DFT results

## zinc-blende GaAs, Au-for-Ga substitution (AuGa), N↑ − N↓ equivalent to 1 μB at q = -1 and 0 μB at q = -2
HISS results
remark: from an extrapolated curve; such barriers missed their lab check, and real ones can be far lower
classical capture barrier from the configuration-coordinate curves (hole capture at charge -2): 1.00 eV

## CaF2(111), top Ca atom (originally bonded to 7 F) carrying 1 C2H5 (the surface has 1 F fewer), cell area 1.52 nm²
r2SCAN+rVV10 results
Bader charge of the Ca atom: 1.68 e
total Bader charge of the ligands: -0.77 e
outward displacement of the Ca atom: 0.01 Å
length of the Ca atom's shortest bond to the surface: 2.33 Å
number of the Ca atom's remaining bonds to the surface: 6

## amorphous oxide with a metal composition of In:Ga:Zn = 10:1:1, Ga atom (with a share of the trapped electrons; neighbours O at 1.84, 1.88 and 1.94 Å; nearest metal In at 2.90 Å; 1.72 Å from the defect) at an O vacancy (charge 0; the missing O was bonded to 3 In and 1 Ga; nearest metals Ga at 1.7 Å, In at 1.9 Å, In at 2.4 Å, In at 2.9 Å and In at 3.5 Å)
HSE06 on r2SCAN geometries results
remark: such values missed their lab check; a learned potential made the glass
quadrupole coupling C_Q of ⁷¹Ga: 12.9 MHz
field-gradient asymmetry η: 0.43

## amorphous oxide with a metal composition of In:Ga:Zn = 1:4:1, O atom (bonded to 1 In and 2 Ga; 3.86 Å from the defect) at interstitial H (charge -1; as H on metal; nearest metals Ga at 1.8 Å, In at 1.9 Å, Ga at 2.8 Å, Ga at 3.0 Å and Zn at 3.2 Å)
r2SCAN meta-GGA results
remark: such values missed their lab check; a learned potential made the glass; usually not the lowest form at this charge
quadrupole coupling C_Q of ¹⁷O: 6.38 MHz
field-gradient asymmetry η: 0.20

## alpha-Al2O3, Ir-for-Al substitution (IrAl), charge -2, spin 1, about C3 symmetry, nucleus: Al with 6 O at 1.78 to 2.00 Å, 3.63 Å from the atom with the most spin, mean of 3 alike
r2SCAN on HSE06 geometries results
remark: this charge is never the stable one
quadrupole coupling eQVzz/h of ²⁷Al: -6.56 MHz
net spin on the atom (in its Voronoi cell): 0.002 electrons

## N2O* on cod-precovered Ru(0001) (1.3 cod/nm²), 1.59 nm² cell, cod: 1,5-cyclooctadiene
rev-vdW-DF2 results
remark: this method missed its lab check on clean surfaces
adsorption energy (negative if bound): -1.43 eV

## 5-layer stack of InSe in AbbA BccB AbbA CaaC AbbA stacking, bottom-up stacking notation, uppercase anions
rev-vdW-DF2 with spin-orbit coupling results
remark: not checked against measurements
mean electrostatic potential at layer 2's atoms minus layer 1's (from the bottom): 10.2 mV
mean electrostatic potential at layer 3's atoms minus layer 2's (from the bottom): 12.7 mV
mean electrostatic potential at layer 4's atoms minus layer 3's (from the bottom): 7.6 mV
mean electrostatic potential at layer 5's atoms minus layer 4's (from the bottom): -32.9 mV

## O vacancy with 2 La in place of 2 Hf beside it near the interface of orthorhombic HfO2(100) on amorphous SiO2, in orthorhombic HfO2, 0.3 Å from interface 1
HSE06 hybrid DFT results
remark: one site in one model; involves a charge at which the stack's own anions bond to each other; this method missed its lab check
transition level above valence band of orthorhombic HfO2 (+2/0): 1.36 eV

## reaction Cu(P(CH3)3)(acac)* → Cu(P(CH3)3)* + acac* on Al-terminated θ-CuAl2(001) precovered with 5.5 CH3 per nm², 1.83 nm² cell, acac: acetylacetonate
harmonic transition-state theory on rev-vdW-DF2 results
remark: this method missed its lab check on clean surfaces' barriers; the surface itself rearranges; the layer rearranges into a higher form than its reference, and a lower one may exist; only an estimate, as no saddle converged; may be too fast, as any rise to the separated fragments isn't counted
log10 of the reaction probability per collision from the gas (300 °C, if the layer doesn't block it): 0.0

## cubic diamond (C), substitutional Ti atom (TiC), charge +1, spin 1/2, about C1 symmetry, nucleus: C with 4 C at 1.52 to 1.55 Å, 3.91 Å from the atom with the most spin
PBEsol on HSE06 geometries results
isotropic ¹³C hyperfine coupling a: 1.64 MHz
axial ¹³C hyperfine coupling b (A∥ = a + 2b): 2.09 MHz
net spin on the atom (in its Voronoi cell): 0.013 electrons

## amorphous Ga-Zn oxide (Ga:Zn = 5:1), Zn atom (bonded to 5 O; 3.23 Å from the defect) at interstitial H (charge +1; as a hydroxyl; nearest metals Ga at 2.4 Å, Zn at 2.6 Å, Ga at 2.6 Å, Zn at 3.1 Å and Ga at 3.1 Å)
r2SCAN meta-GGA results
remark: such values missed their lab check; a learned potential made the glass; includes a lasting rearrangement of the glass
quadrupole coupling C_Q of ⁶⁷Zn: -16.0 MHz
field-gradient asymmetry η: 0.57

## melt-quenched amorphous InGaZnO4 (quench rate 3 K/ps), O atom (bonded to 3 Ga at 1.82 to 2.01 Å), defect-free quenched configuration #6
r2SCAN with semicore states results
remark: such values missed their lab check; a learned potential made the glass
quadrupole coupling C_Q of ¹⁷O: 4.79 MHz

## Si(100)-(2×1), with one NH2 and one H on each dimer, and every NH2 on the same side of the row, Ta atom (bonded to 5 Cl, and to N of the surface) of intact adsorbed TaCl5, coverage 0.85 per nm²
r2SCAN ΔSCF on r2SCAN+rVV10 geometries results
remark: its lab check passed, but had no case like this; its calibration, in a metal, may not carry over; less sure, as electrons probably drifted into a level that the hole pulls down; less sure for a transition metal in a compound
core-level Ta 4f7/2 binding energy (from the vacuum level of the adsorbate-free surface, calibrated to one measured line): 30.60 eV

## a shorted capacitor of tetragonal (P4mm) PbZr0.5Ti0.5O3 (001) between Ir-ended IrAl(001) electrodes, 16 cation planes thick, ending in (Zr,Ti)O2 below and PbO above, ordered alloy, CsCl-type IrAl strained to fit the film, abrupt single-domain model, polarized away from the top interface, at the interface that the polarization points away from
r2SCAN+rVV10 results
remark: not checked against measurements; the electrode is strained by up to 5.7%
distance from the film's outermost cations to the electrode's first plane: 2.53 Å
buckling of the electrode's first plane: 0.14 Å
Bader charge of the nearer half of the electrode: 0.77 e/nm²
mean Bader charge of the film's outermost O: -1.14 e
greatest height of the film's O beyond its outermost cations: 0.49 Å

## clean (101)-oriented anatase-type TiO2 surface, surface Ti atom (bonded to 5 O, and to N of the adsorbate; 0.7 Å below the adsorbate-free surface's top heavy atom) beside intact adsorbed pyridine, areal coverage of 0.86 per square nanometer
r2SCAN ΔSCF on r2SCAN+rVV10 geometries results
remark: its calibration, in a metal, may not carry over; less sure for a transition metal in a compound
core-level Ti 2p3/2 binding energy (from the vacuum level of the adsorbate-free surface, calibrated to one measured line): 463.39 eV

## surface reaction Ir(CH2CHCH2)(CO)3* + O* ⟶ Ir(CH2CHCH)(CO)3* + OH* on the Ir(100) slab
optB88-vdW//rev-vdW-DF2 results
remark: this method puts whole depositions too far uphill
reaction energy (each species adsorbed separately): -0.42 eV

## β-Si3N4(0001) surface with 6.0 NH2 groups and 6.0 NH groups per nm², etch step (*N)2(*NH)Ti(NH2) + HF(g) + H2O(g) → (*N)2(*NH)TiF + H2O(g) + NH3(g) (HF replacing NH2, with H2O as the proton's relay; Ti in place of the reacting Si atom), in-plane cell area of 1.50 nm²
transition-state theory on rev-vdW-DF2//r2SCAN+rVV10 results
remark: r2SCAN+rVV10 missed its lab check on barriers; a higher saddle may lie on the way; a proton is already shared or passed in the adsorbed state
log10 of the rate constant of crossing the barrier in s⁻¹ (from the adsorbed state, 25 °C): 7.5
log10 of the rate constant of crossing the barrier in s⁻¹ (from the adsorbed state, 250 °C): 9.7
log10 of the rate constant of crossing the barrier in s⁻¹ (from the adsorbed state, 600 °C): 10.9

## the first intermediate in the aqueous cleavage of the Ti-N bond of Ti(OOH)(OH)2-NHTi(OH)3 (a cluster model of titanium nitride in peroxide) by H2O2 (keeping its O-O bond), 3 further explicit waters, etchant at 1 mol/L, a path on which the metal first binds the new group; at this point: with the bond whole and a new group other than water on the metal
ωB97M-V/SMD//B3LYP-D4 results
Ti-N Wiberg bond order (bond to the leaving group): 0.50
intrinsic atomic orbital charge on the central Ti: 1.45 e
intrinsic atomic orbital charge on the leaving N: -0.94 e

## Si on Sn's site in free-standing monolayer SnO
r2SCAN+rVV10 with spin–orbit coupling results
remark: the same atoms are lower as another defect; an unsure charge correction; such values missed their lab check
transition level above valence band (-1/-2): 3.53 eV
transition level below conduction band (-1/-2): -0.12 eV
transition level relative to the vacuum level (-1/-2): -2.33 eV

## ferroelectric LiNbO3 (R3c), Re-for-Nb substitution (ReNb)
HSE06 hybrid DFT results
distance from the Re atom to its nearest neighbour, O (charge -1): 1.98 Å
displacement of the Re atom from the lattice site (charge -1): 0.14 Å
distance from the Re atom to its nearest neighbour, O (charge -4): 1.97 Å
displacement of the Re atom from the lattice site (charge -4): 0.17 Å

## gallium zinc oxide (amorphous, 1 Ga per 5 Zn), O atom (bonded to 1 Ga and 3 Zn; 2.98 Å from the defect) at interstitial H (charge +1; as a hydroxyl; nearest metals Zn at 2.3 Å, Zn at 2.3 Å, Zn at 2.5 Å, Zn at 2.6 Å and Zn at 2.6 Å)
HSE06 on r2SCAN geometries results
remark: such values missed their lab check; a learned potential made the glass
quadrupole coupling C_Q of ¹⁷O: 2.95 MHz

## gas-phase oxidative addition Rh(EtCp)(CO) + CH4 → RhH(EtCp)(CH3)(CO)
ωB97M-V//ωB97X-D3(BJ) results
remark: this method missed its lab check on transition metals' reaction enthalpies
reaction enthalpy at 298 K: -68.3 kJ/mol
Gibbs energy of reaction at 100 °C and 1 bar: -10.2 kJ/mol
Gibbs energy of reaction at 200 °C and 1 bar: 5.2 kJ/mol
Gibbs energy of reaction at 300 °C and 1 bar: 20.4 kJ/mol
Gibbs energy of reaction at 400 °C and 1 bar: 35.4 kJ/mol

## amorphous oxide with a metal composition of In:Ga:Zn = 1:3:6, Zn atom (bonded to 4 O; 3.76 Å from the defect) at an O vacancy holding one H (charge -1; as H on metal; the missing O was bonded to 1 In, 1 Ga and 2 Zn; nearest metals Zn at 1.5 Å, Ga at 1.7 Å, Zn at 2.0 Å, In at 2.6 Å and Ga at 3.5 Å)
HSE06 on r2SCAN geometries results
remark: such values missed their lab check; a learned potential made the glass; metals trap two of the electrons, and in HSE06 such forms are almost never as stable as charge +1; the sign means little, as η is near 1
quadrupole coupling C_Q of ⁶⁷Zn: -13.5 MHz

## amorphous In-Ga-Zn oxide (In:Ga:Zn = 2:1:3), O atom (bonded to 2 In and 2 Zn; to 3 In and 1 Zn without the defect; 3.87 Å from the defect) at an O vacancy (charge +2; the missing O was bonded to 1 In and 3 Zn; nearest metals Zn at 1.9 Å, Zn at 2.1 Å, In at 2.5 Å, Zn at 2.6 Å and Zn at 3.1 Å)
LAK on r2SCAN geometries results
remark: such values missed their lab check; a learned potential made the glass
quadrupole coupling C_Q of ¹⁷O: 2.65 MHz

## α-quartz SiO2, complex of a C-for-O substitution and an interstitial Na atom (C_O–Na_i), most stable geometry for each charge state
HSE06 hybrid DFT results
remark: not checked against measurements
relaxation volume (charge -1, Fermi level at the valence band top): 23.8 Å³
relaxation volume (charge -1, Fermi level at the conduction band bottom): 6.9 Å³
slope of the formation energy with tensile biaxial strain in the (001) plane (charge -1, Fermi level at the valence band top): -90 meV/%
slope of the formation energy with tensile strain under uniaxial stress along [100] (charge -1, Fermi level at the valence band top, minimum over orientations): -50 meV/%
slope of the formation energy with tensile strain under uniaxial stress along [100] (charge -1, Fermi level at the valence band top, maximum over orientations): -33 meV/%

## gas-phase dissociative electron attachment e⁻ + Hf(allyl)(NMe2)3 → Hf(allyl)(NMe2)2 + NMe2⁻
r2SCAN-D4//ωB97X-D3(BJ) results
remark: not checked against measurements
thermochemical threshold energy at 0 K: 2.88 eV

## 4H-SiC, complex of an O-for-C substitution and a Ti-for-Si substitution (OC–TiSi), 4H crystal, complex on hexagonal (h) carbon and cubic (k) silicon sites, Q = -1, electron spin 1/2, roughly Cs geometry
PBEsol on HSE06 geometries results
net spin on all the C atoms: 0.14 electrons
net spin on all the O atoms: 0.01 electrons
net spin on all the Si atoms: 0.20 electrons
net spin on all the Ti atoms: 0.65 electrons

## aqueous oxidation of the Si-H bond of SiH-H on an edge of a ten-atom cage cut from silicon and capped with H, as on a (100) face (a cluster model of silicon) by H2SO5, one-step oxidation mechanism, with 3 additional explicit waters, etchant as a preformed complex at 1 M
B3LYP-D4/C-PCM results
remark: this method missed its lab check; B3LYP-D4 and ωB97M-V disagree, so the saddle may be misplaced
Gibbs energy rise at 25 °C (between the two points that set ωB97M-V's barrier): 102.6 kJ/mol

## SrF2 (Fm-3m), C1 (fluorite) structure, fully relaxed tensile deformation in the [111] direction
r2SCAN meta-GGA results
true tensile stress (at 15% tensile strain): 7.15 GPa
true tensile stress (at 17.5% tensile strain): 7.10 GPa
true tensile stress (at 20% tensile strain): 6.84 GPa

## bare Ni(111) slab, surface Ni atom (bonded to H and 9 Ni; level with the adsorbate-free surface's top heavy atom; one of 4 alike) beside the adsorbed product of the step H2 → H* + H* (H2 dissociates at a bond to H), areal coverage of 1.20 per square nanometer
r2SCAN ΔSCF on r2SCAN+rVV10 geometries results
remark: its calibration, in a metal, may not carry over; the product may have lower forms; about the mean of a spin-split line
core-level Ni 2p3/2 binding energy (from the Fermi level, calibrated to one measured line): 851.93 eV

## Al(CH2CHCH2)(CH3)2(ads) → Al(CH3)2(ads) + CH2CHCH2(ads) on NiAl(100) with Al termination
RPBE//rev-vdW-DF2 results
remark: this method puts whole depositions too far uphill
reaction energy (each species adsorbed separately): -0.76 eV

## SiH3Cl* → SiH3* + Cl* on the Si-terminated TaSi2(10-12) surface with 7.9 CH3/nm² preadsorbed, A = 1.53 nm²
r2SCAN+rVV10//rev-vdW-DF2 results
remark: the same calculation in rev-vdW-DF2 missed its lab check on clean surfaces' barriers; the surface itself rearranges; an adsorbed state may be short-lived; it may split as it lands; the layer has a lower arrangement that the search missed; the barrier may be far too high, as the path may not begin at the reactant's lowest pose; the saddle has no imaginary mode on a rigid slab; further bonds break past the saddle
activation barrier from the adsorbed reactant: 1.15 eV